First-principles data

W₂CoPt₂Si₄ in P3m1 by DFT-LDA => formation energy per atom -0.07 eV atom⁻¹